DFT results

| formula | space group | case | method | remark | result |
|---|---|---|---|---|---|
| ZnBeS2 | I-42d, No. 122 | carriers: both | full matrix elements in PBEsol, on HSE06's bands | - | electron mobility from full matrix elements 210 cm²/(V s); hole mobility from full matrix elements 57 cm²/(V s) |
| MgMnF6 | R-3 | temperature: 300 | Boltzmann equation in PET-OMat, on a structure that the potential relaxed and DFT didn't | - | mean lattice thermal conductivity at 300 K by the Boltzmann equation in a learned potential 5.95 W/(m K); lattice thermal conductivity in its best direction at 300 K by the Boltzmann equation in a learned potential 7.20 W/(m K); lattice thermal conductivity in its worst direction at 300 K by the Boltzmann equation in a learned potential 5.33 W/(m K); ratio of the best direction's lattice thermal conductivity to the worst's at 300 K by the Boltzmann equation in a learned potential 1.35; mean lattice thermal conductivity with one isotope of each element at 300 K by the Boltzmann equation in a learned potential 5.96 W/(m K); mean width of the phonons, as a share of their frequency, at 300 K by the Boltzmann equation in a learned potential 2.42 % |
| Hg2ZnTe3 | I-4m2, No. 119 | - | r2SCAN | - | volume 33.0 Å³ per atom |
| InSnSb9 | R3m, No. 160 | - | r2SCAN+rVV10, for the best-conducting or the mean polarisation | above a zero of ε1 at 0.14 eV that is too damped to count | energy of the lowest plasmon for the best-conducting or the mean polarisation 14.80 eV |
| CaZnAsP | C2/m, No. 12 | - | r2SCAN | - | density 4.39 g/cm³; energy above competing phases 62 meV/atom; cohesive energy 3.25 eV/atom; states at Fermi level 0.01 per eV per atom |
| LiCd2AlTe4 | Pmn21, No. 31 | - | r2SCAN+rVV10 | - | energy of formation -0.67 eV per atom |
| Sb2Te | P-3m1, No. 164 | - | r2SCAN+rVV10 | - | density 6.54 g/cm³; energy above competing phases 30 meV/atom; cohesive energy 2.74 eV/atom; states at Fermi level 0.45 per eV per atom |
| Al3BS6 (10-12) | P63, No. 173 | - | r2SCAN | - | surface energy 0.41 J/m² |
| Cr3TcB8 (10-1) | Pm, No. 6 | ISPIN = 1 | PBEsol | - | surface energy 2.55 J/m² |
| Ti3B4C (01-18) | R-3m, No. 166 | - | r2SCAN | - | surface energy 2.80 J/m² |
| Li6Mg2SnSe6 | R-3, No. 148 | carriers: holes | HSE06 with spin-orbit coupling where it matters, at 300 K | - | density-of-states mass of the holes in HSE06 4.09 mₑ |
| GaSb3O6 | P21/c, No. 14 | - | HSE06 | - | computed band gap 3.15 eV |
| Li4Al2Ti5Nb4O25 | P1, No. 1 | - | r2SCAN | - | bulk modulus 168 GPa |
| ZnSnTeO6 | P42nm, No. 102 | - | DD-r2SCANH with spin-orbit coupling | - | computed band gap 3.77 eV |
| La2InO2 | I4/mmm, No. 139 | - | r2SCAN | - | net moment 0.00 μB per atom |
| BaPtP2O7 | C2/c | - | r2SCAN+rVV10 | - | volume 14.2 Å³ per atom |
| KTaSeS | P63mc, No. 186 | - | r2SCAN+rVV10 | - | energy of formation -1.22 eV per atom |
| CsRu(CN)3 | Fm-3m | - | r2SCAN+rVV10 | - | net moment 0.00 μB per atom |
| Ba7O6 | R-3, No. 148 | - | r2SCAN+rVV10 | - | density 5.90 g/cm³; cohesive energy 5.09 eV/atom; states at Fermi level 0.235 per eV per atom |
| Si8BC8P | P3m1, No. 156 | carriers: electrons | HSE06 | - | electron mass in HSE06, in the lightest direction 0.30 mₑ; electron mass in HSE06, in the heaviest direction 0.53 mₑ; assured density-of-states mass of the electrons in HSE06 0.79 mₑ; complexity factor of the electrons in HSE06 3.3; assured complexity factor of the electrons in HSE06 3.3; least vertical distance from the electrons' band to the next, near its edge, in HSE06 0.40 eV |
| LaSbSiO6 | P312, No. 149 | - | HSE06 | - | computed least direct gap 6.08 eV; computed band gap with spin-orbit coupling 5.90 eV; density 5.65 g/cm³; energy above competing phases 41 meV/atom |
| Ta2OF4 | Im-3m, No. 229 | - | r2SCAN | - | net moment 0.09 μB per atom |
| Ni10Ge2AsO16 | R-3m, No. 166 | - | r2SCAN | - | largest atomic moment 1.59 μB; magnetisation 0.31 T; size of the spin polarisation at Fermi level 24 %; lead of parallel spins over the best other order -47 meV per magnetic atom |
| CoNiBe2 (210) | Fm-3m, No. 225 | ISPIN = 1 | r2SCAN | - | work function 4.61 eV |